Calculated properties

[HSE06] vacancy-ordered double perovskite Cs2TiBr6: calculated minimum direct band gap = 2.74 eV
[r2SCAN] tetragonal Zn2SnS4 [I-42m, No. 121]: net magnetization = 0.00 μ_B/atom
[r2SCAN] tetragonal LaRh5Si2 [I4/mmm, No. 139]: compression modulus = 174 GPa
[r2SCAN+rVV10] rhombohedral Ca2BiBr [R-3m, No. 166]: calculated density = 4.76 g/cm³, energy relative to competing phases = 85 meV/atom, cohesive energy = 3.59 eV/atom
[DD-RSH-CAM with spin-orbit coupling] Ca2PI [R-3m]: calculated DD-RSH-CAM minimum direct gap minus fundamental gap = 0.38 eV
[r2SCAN+rVV10] monoclinic CuIn2Te3I [Cm, No. 8]: net magnetization = 0.00 μ_B/atom
[HSE06] cubic K2HfBr6 [Fm-3m, No. 225]: calculated minimum direct band gap = 4.21 eV
[r2SCAN] rhombohedral LuInSe2 [R-3m, No. 166]: ion-clamped dielectric constant (r²SCAN) = 8.70
[r2SCAN+rVV10] Ca2BiI [R-3m]: volume per atom = 35.1 Å^3/atom
[r2SCAN] defect stannite ZnGa2Se4 [I-42m]: calculated density = 5.14 g/cm³, energy relative to competing phases = 8 meV/atom, cohesive energy = 3.23 eV/atom; vs experimental value: ZnGa2Se4 (defect chalcopyrite (uncertain)): density = 5.21 g/cm³
[DD-r2SCANH with spin-orbit coupling] Rb2TiBr6 [Fm-3m]: calculated band-gap energy = 3.49 eV
[r2SCAN] parkerite-type Rh3Bi2Se2: compression modulus = 54 GPa
[r2SCAN+rVV10] rhombohedral Sr2BiI [R-3m, No. 166]: calculated band-gap energy = 1.26 eV
[r2SCAN] tetragonal BaCu2Ge2 [I4/mmm, No. 139]: formation energy from the elements = -0.34 eV/atom
[r2SCAN] orthorhombic Zn2VN3 [Cmc21, No. 36]: formation energy from the elements = -0.59 eV/atom
[r2SCAN+rVV10] cubic Rb2ZrBr6 [Fm-3m, No. 225]: formation energy from the elements = -1.86 eV/atom